Calculated properties

According to r2SCAN+rVV10, orthorhombic Zn₂AsI [Pna2₁] has a ΔEf of -0.38 eV/atom.
At the DFT (r2SCAN) level, CuNbO3 [R3c] shows a ΔEf of -2.10 eV/atom.
According to DFT (PBEsol), orthorhombic HfTiTa₂Mo₂Pb₂ [Cmmm] has a ΔEf of -0.07 eV/atom.
According to DFT (r2SCAN), tetragonal Ba₄LaO₅ [I4] has a ΔEf of -2.83 eV/atom.
At the DFT (r2SCAN) level, Mn2Sc2O7 [Fd-3m] shows a ΔEf of -2.87 eV/atom.
As measured, NbO (Pm-3m) has a formation enthalpy of -419.7 kJ/mol (298 K). At the r2SCAN+rVV10 level, cubic NbO [Pm-3m] shows a ΔEf of -2.26 eV/atom.
According to r2SCAN+rVV10, PbMn2O6 [P-31m] has a ΔEf of -1.76 eV/atom.
According to DFT (r2SCAN), CuHf4S8 [Pmma] has a ΔEf of -1.65 eV/atom.
At the r2SCAN+rVV10 level, Ba4N2Cl [R-3m] shows a ΔEf of -1.22 eV/atom.
Experimentally, InAs (F-43m) has a formation enthalpy of -58.6 kJ/mol (298 K). According to DFT (r2SCAN), tetragonal InAs [P4₂/mnm] has a ΔEf of -0.32 eV/atom.
At the DFT (r2SCAN) level, tetragonal Na₄CaPd₁₅ [P4/mmm] shows a ΔEf of -0.12 eV/atom.
According to DFT (r2SCAN), orthorhombic Li₂InRhF₈ [P2₁2₁2] has a ΔEf of -2.60 eV/atom.
At the DFT (r2SCAN) level, orthorhombic Y₅Pt₂In₄ [Pbam] shows a ΔEf of -0.95 eV/atom.
According to DFT (r2SCAN), orthorhombic RbMnZnAs₂ [Pnma] has a ΔEf of -0.43 eV/atom.
According to DFT (r2SCAN), tetragonal Hf₁₆Ag₈SiTe₇ [P4mm] has a ΔEf of -0.42 eV/atom.
At the r2SCAN+rVV10 level, monoclinic SrScC₃ [C2/m] shows a ΔEf of -0.18 eV/atom.